- surface reaction MoO<sub>2</sub>(CH<sub>3</sub>)I_ads → MoO<sub>2</sub>I_ads + CH<sub>3</sub>_ads over Mo(321): harmonic transition-state theory on optB88-vdW//rev-vdW-DF2 (remark: the same calculation in rev-vdW-DF2 missed its lab check on barriers; only an estimate, as no saddle converged) log10(k<sub>f</sub>/s⁻¹) at 200 °C 7.1, log10(k<sub>f</sub>/s⁻¹) at 300 °C 8.3, log10(k<sub>f</sub>/s⁻¹) at 400 °C 9.1, base-10 logarithm of the per-site reverse rate constant in s⁻¹ at 300 °C and unit coverages 5.4
- the reaction CH3NC* → CH2NC* + H* on Co/Si-terminated CoSi(100): harmonic transition-state theory on rev-vdW-DF2 (remark: this method missed its lab check on barriers) log10(k<sub>f</sub>/s⁻¹) at 200 °C 1.4, log10(k<sub>f</sub>/s⁻¹) at 300 °C 3.0, log10(k<sub>f</sub>/s⁻¹) at 400 °C 4.2, base-10 logarithm of the per-site reverse rate constant in s⁻¹ at 300 °C and unit coverages 9.1
- elementary step Si<sub>2</sub>H<sub>6</sub>* → SiH<sub>3</sub>SiH<sub>2</sub>* + H* on Cl-covered Rh(111) with 4.0 preadsorbed Cl atoms per nm², supercell area of 1.01 nm²: harmonic transition-state theory on RPBE//rev-vdW-DF2 (remark: it may split as it lands; the saddle is mainly another motion than the bond's breaking; the reactant is unbound in this method, so this means little) log10(k<sub>f</sub>/s⁻¹) at 200 °C 10.5, log10(k<sub>f</sub>/s⁻¹) at 300 °C 10.7, log10(k<sub>f</sub>/s⁻¹) at 400 °C 10.8
- surface reaction CH<sub>3</sub>CHC(CH)CHCHCH_ads → CHCHCHCCH_ads + CH<sub>3</sub>CH_ads on CoSi<sub>2</sub>(111), Si termination: harmonic transition-state theory on optB88-vdW//rev-vdW-DF2 (remark: the same calculation in rev-vdW-DF2 missed its lab check on barriers) log10(k<sub>f</sub>/s⁻¹) at 200 °C 3.2, log10(k<sub>f</sub>/s⁻¹) at 300 °C 5.0, log10(k<sub>f</sub>/s⁻¹) at 400 °C 6.3, base-10 logarithm of the per-site reverse rate constant in s⁻¹ at 300 °C and unit coverages 4.3
- the reaction cyclo[C(CH2CH3)CH2CH2CH2CH]* → cyclo[C(CH2CH3)CH2CH2CHCH]* + H* on Al/Ir-terminated IrAl(110): harmonic transition-state theory on optB88-vdW//rev-vdW-DF2 (remark: the same calculation in rev-vdW-DF2 missed its lab check on barriers) log10(k<sub>f</sub>/s⁻¹) at 200 °C 5.3, log10(k<sub>f</sub>/s⁻¹) at 300 °C 6.7, log10(k<sub>f</sub>/s⁻¹) at 400 °C 7.7, base-10 logarithm of the per-site reverse rate constant in s⁻¹ at 300 °C and unit coverages 4.2, log10 of the reactive sticking coefficient at 300 °C -1.5
- reaction step c-C5H5* → CHCHCHCHCH* over Ru(0001): harmonic transition-state theory on RPBE//rev-vdW-DF2 log10(k<sub>f</sub>/s⁻¹) at 200 °C 3.0, log10(k<sub>f</sub>/s⁻¹) at 300 °C 4.6, log10(k<sub>f</sub>/s⁻¹) at 400 °C 5.8, log₁₀ of the backward rate constant k<sub>b</sub> (s⁻¹) at 300 °C 4.8
- NH<sub>2</sub>(a) → NH(a) + H(a) on NiSi(111)-Ni/Si: harmonic transition-state theory on rev-vdW-DF2 (remark: this method missed its lab check on barriers) log10(k<sub>f</sub>/s⁻¹) at 200 °C 3.8, log10(k<sub>f</sub>/s⁻¹) at 300 °C 5.1, log10(k<sub>f</sub>/s⁻¹) at 400 °C 6.0, base-10 logarithm of the per-site reverse rate constant in s⁻¹ at 300 °C and unit coverages 3.8
- the reaction CHOH* → CH* + OH* on Ni(111): harmonic transition-state theory on RPBE//rev-vdW-DF2 log10(k<sub>f</sub>/s⁻¹) at 200 °C 4.9, log10(k<sub>f</sub>/s⁻¹) at 300 °C 6.3, log10(k<sub>f</sub>/s⁻¹) at 400 °C 7.3, base-10 logarithm of the per-site reverse rate constant in s⁻¹ at 300 °C and unit coverages 1.6
- CH<sub>2</sub>NH<sub>2</sub>(a) → CHNH<sub>2</sub>(a) + H(a) on Al<sub>3</sub>Sc(111)-Al/Sc: harmonic transition-state theory on RPBE//rev-vdW-DF2 log10(k<sub>f</sub>/s⁻¹) at 200 °C 1.2, log10(k<sub>f</sub>/s⁻¹) at 300 °C 3.2, log10(k<sub>f</sub>/s⁻¹) at 400 °C 4.6, base-10 logarithm of the per-site reverse rate constant in s⁻¹ at 300 °C and unit coverages 1.9
- surface step PH<sub>2</sub>(ads) → PH(ads) + H(ads) on CsCl-structured RuSi(110) with mixed Ru/Si termination: harmonic transition-state theory on optB88-vdW//rev-vdW-DF2 (remark: the same calculation in rev-vdW-DF2 missed its lab check on barriers) log10(k<sub>f</sub>/s⁻¹) at 200 °C 5.3, log10(k<sub>f</sub>/s⁻¹) at 300 °C 6.6, log10(k<sub>f</sub>/s⁻¹) at 400 °C 7.6, base-10 logarithm of the per-site reverse rate constant in s⁻¹ at 300 °C and unit coverages 8.3
- reaction Al(CH3CH(CH3)O)(CH3)* → Al(CH3CH(CH3)O)* + CH3* on Al-terminated γ-TiAl(110): harmonic transition-state theory on optB88-vdW//rev-vdW-DF2 (remark: the same calculation in rev-vdW-DF2 missed its lab check on barriers) log10(k<sub>f</sub>/s⁻¹) at 200 °C 2.6, log10(k<sub>f</sub>/s⁻¹) at 300 °C 4.4, log10(k<sub>f</sub>/s⁻¹) at 400 °C 5.7, base-10 logarithm of the per-site reverse rate constant in s⁻¹ at 300 °C and unit coverages 11.0
- TiHCl(a) → TiH(a) + Cl(a) on TiN(100)-N/Ti: harmonic transition-state theory on r2SCAN+rVV10//rev-vdW-DF2 (remark: the same calculation in rev-vdW-DF2 missed its lab check on barriers) log10(k<sub>f</sub>/s⁻¹) at 200 °C -4.9, log10(k<sub>f</sub>/s⁻¹) at 300 °C -1.8, log10(k<sub>f</sub>/s⁻¹) at 400 °C 0.4, base-10 logarithm of the per-site reverse rate constant in s⁻¹ at 300 °C and unit coverages 10.3
- the reaction WOF2* → WF2* + O* on W(110): harmonic transition-state theory on optB88-vdW//rev-vdW-DF2 (remark: the same calculation in rev-vdW-DF2 missed its lab check on barriers; the barrier may be too low, as DFT didn't follow the whole path) log10(k<sub>f</sub>/s⁻¹) at 200 °C 8.9, log10(k<sub>f</sub>/s⁻¹) at 300 °C 9.5, log10(k<sub>f</sub>/s⁻¹) at 400 °C 10.0, base-10 logarithm of the per-site reverse rate constant in s⁻¹ at 300 °C and unit coverages 4.5, log10 of the reactive sticking coefficient at 300 °C 0.0
- the reaction CFO* → CO* + F* on Ir(111): harmonic transition-state theory on optB88-vdW//rev-vdW-DF2 (remark: the same calculation in rev-vdW-DF2 missed its lab check on barriers) log10(k<sub>f</sub>/s⁻¹) at 200 °C 10.9, log10(k<sub>f</sub>/s⁻¹) at 300 °C 11.4, log10(k<sub>f</sub>/s⁻¹) at 400 °C 11.7, base-10 logarithm of the per-site reverse rate constant in s⁻¹ at 300 °C and unit coverages 3.7
- conversion of cyclo[CH<sub>2</sub>CH<sub>2</sub>CH<sub>2</sub>CH<sub>2</sub>CH<sub>2</sub>CH]* to cyclo[CH<sub>2</sub>CH<sub>2</sub>CH<sub>2</sub>CH<sub>2</sub>CHCH]* + H* over Si-terminated t-MoSi<sub>2</sub>(112) (t = tetragonal): harmonic transition-state theory on rev-vdW-DF2 (remark: this method missed its lab check on barriers) log10(k<sub>f</sub>/s⁻¹) at 200 °C -3.7, log10(k<sub>f</sub>/s⁻¹) at 300 °C -0.7, log10(k<sub>f</sub>/s⁻¹) at 400 °C 1.4, base-10 logarithm of the per-site reverse rate constant in s⁻¹ at 300 °C and unit coverages 1.5
- the reaction cyclo[C(CHCH3)CHCHCHCH]* → cyclo[C(CHCH3)CCHCHCH]* + H* on Si-terminated NiSi2(111): harmonic transition-state theory on rev-vdW-DF2 (remark: this method missed its lab check on barriers) log10(k<sub>f</sub>/s⁻¹) at 200 °C -2.9, log10(k<sub>f</sub>/s⁻¹) at 300 °C -0.1, log10(k<sub>f</sub>/s⁻¹) at 400 °C 1.9, base-10 logarithm of the per-site reverse rate constant in s⁻¹ at 300 °C and unit coverages 4.0, log10 of the reactive sticking coefficient at 300 °C -0.4
- reaction Al(CH<sub>3</sub>)<sub>2</sub>ClI* + Cu* → Al(CH<sub>3</sub>)ClI* + Cu(CH<sub>3</sub>)* on Al-terminated θ-CuAl<sub>2</sub>(001): harmonic transition-state theory on optB88-vdW//rev-vdW-DF2 (remark: the same calculation in rev-vdW-DF2 missed its lab check on barriers; the surface itself rearranges; the path may rise further; only an estimate, as no saddle converged) common logarithm of the rate constant of the forward reaction in s⁻¹ per site, at 200 °C and unit coverages 6.8, common logarithm of the rate constant of the forward reaction in s⁻¹ per site, at 300 °C and unit coverages 7.8, common logarithm of the rate constant of the forward reaction in s⁻¹ per site, at 400 °C and unit coverages 8.4
- the reaction Si2* → 2 Si* on Si-terminated PtSi(011) (axes b < a < c): harmonic transition-state theory on RPBE//rev-vdW-DF2 log10(k<sub>f</sub>/s⁻¹) at 200 °C 7.5, log10(k<sub>f</sub>/s⁻¹) at 300 °C 8.5, log10(k<sub>f</sub>/s⁻¹) at 400 °C 9.2, base-10 logarithm of the per-site reverse rate constant in s⁻¹ at 300 °C and unit coverages 9.1
- F atom transfer from adsorbed SiFN(CH<sub>3</sub>)<sub>2</sub> to the Si-terminated C54-TiSi<sub>2</sub>(111) surface, leaving SiN(CH<sub>3</sub>)<sub>2</sub>*: harmonic transition-state theory on rev-vdW-DF2 (remark: this method missed its lab check on barriers) log10(k<sub>f</sub>/s⁻¹) at 200 °C 5.3, log10(k<sub>f</sub>/s⁻¹) at 300 °C 6.9, log10(k<sub>f</sub>/s⁻¹) at 400 °C 7.9, base-10 logarithm of the per-site reverse rate constant in s⁻¹ at 300 °C and unit coverages 9.2
- surface reaction SiHOCH(CH<sub>2</sub>N(CH<sub>3</sub>)<sub>2</sub>)(CH<sub>3</sub>)(ads) → SiOCH(CH<sub>2</sub>N(CH<sub>3</sub>)<sub>2</sub>)(CH<sub>3</sub>)(ads) + H(ads) on Cu(111): harmonic transition-state theory on r2SCAN+rVV10//rev-vdW-DF2 (remark: the same calculation in rev-vdW-DF2 missed its lab check on barriers; a lower path, on which other bonds change too, may exist) log10(k<sub>f</sub>/s⁻¹) at 200 °C 8.5, log10(k<sub>f</sub>/s⁻¹) at 300 °C 9.3, log10(k<sub>f</sub>/s⁻¹) at 400 °C 9.9, base-10 logarithm of the per-site reverse rate constant in s⁻¹ at 300 °C and unit coverages 9.8
- the reaction NH3* + Br* → NH2* + HBr* on N-terminated ε-TaN(10-11): harmonic transition-state theory on rev-vdW-DF2 (remark: this method missed its lab check on barriers; probably too high; only an estimate, as no saddle converged) common logarithm of the rate constant of the forward reaction in s⁻¹ per site, at 200 °C and unit coverages -5.9, common logarithm of the rate constant of the forward reaction in s⁻¹ per site, at 300 °C and unit coverages -2.4, common logarithm of the rate constant of the forward reaction in s⁻¹ per site, at 400 °C and unit coverages 0.1, base-10 logarithm of the per-site reverse rate constant in s⁻¹ at 300 °C and unit coverages 10.0
- AlF<sub>2</sub>(a) → AlF(a) + F(a) on RhAl(110)-Al/Rh: harmonic transition-state theory on r2SCAN+rVV10//rev-vdW-DF2 (remark: the same calculation in rev-vdW-DF2 missed its lab check on barriers) log10(k<sub>f</sub>/s⁻¹) at 200 °C 2.9, log10(k<sub>f</sub>/s⁻¹) at 300 °C 4.7, log10(k<sub>f</sub>/s⁻¹) at 400 °C 6.0, base-10 logarithm of the per-site reverse rate constant in s⁻¹ at 300 °C and unit coverages 9.9
- the reaction SiN* → N* + Si* on Al/Co-terminated CoAl(110): harmonic transition-state theory on rev-vdW-DF2 (remark: this method missed its lab check on barriers) log10(k<sub>f</sub>/s⁻¹) at 200 °C 4.9, log10(k<sub>f</sub>/s⁻¹) at 300 °C 6.3, log10(k<sub>f</sub>/s⁻¹) at 400 °C 7.2, base-10 logarithm of the per-site reverse rate constant in s⁻¹ at 300 °C and unit coverages 5.2
- reaction Ru(chd)* → Ru(cyclo[CH2CHCHCHCHCH])* + H* on Al-terminated RuAl(100), chd: 1,3-cyclohexadiene: harmonic transition-state theory on optB88-vdW//rev-vdW-DF2 (remark: the same calculation in rev-vdW-DF2 missed its lab check on barriers; the barrier may be too low, as DFT didn't follow the whole path) log10(k<sub>f</sub>/s⁻¹) at 200 °C 7.5, log10(k<sub>f</sub>/s⁻¹) at 300 °C 8.4, log10(k<sub>f</sub>/s⁻¹) at 400 °C 9.1, base-10 logarithm of the per-site reverse rate constant in s⁻¹ at 300 °C and unit coverages 8.8
- the reaction SiClCH3* → CH3* + SiCl* on Si-terminated IrSi(011) (axes b < a < c): harmonic transition-state theory on rev-vdW-DF2 (remark: this method missed its lab check on barriers) log10(k<sub>f</sub>/s⁻¹) at 200 °C 3.0, log10(k<sub>f</sub>/s⁻¹) at 300 °C 4.8, log10(k<sub>f</sub>/s⁻¹) at 400 °C 6.0, base-10 logarithm of the per-site reverse rate constant in s⁻¹ at 300 °C and unit coverages 5.4
- dissociation of adsorbed CH<sub>3</sub>NCH<sub>2</sub> into adsorbed CH<sub>3</sub>NCH and H on Co(0001): harmonic transition-state theory on r2SCAN+rVV10//rev-vdW-DF2 (remark: the same calculation in rev-vdW-DF2 missed its lab check on barriers) log10(k<sub>f</sub>/s⁻¹) at 200 °C 11.4, log10(k<sub>f</sub>/s⁻¹) at 300 °C 11.7, log10(k<sub>f</sub>/s⁻¹) at 400 °C 12.0, base-10 logarithm of the per-site reverse rate constant in s⁻¹ at 300 °C and unit coverages 8.1, log10 of the reactive sticking coefficient at 300 °C 0.0
- the reaction SiF2N(CH3)2* → N(CH3)2* + SiF2* on Si-terminated tetragonal WSi2(112): harmonic transition-state theory on optB88-vdW//rev-vdW-DF2 (remark: the same calculation in rev-vdW-DF2 missed its lab check on barriers) log10(k<sub>f</sub>/s⁻¹) at 200 °C 6.5, log10(k<sub>f</sub>/s⁻¹) at 300 °C 7.7, log10(k<sub>f</sub>/s⁻¹) at 400 °C 8.5, base-10 logarithm of the per-site reverse rate constant in s⁻¹ at 300 °C and unit coverages 9.2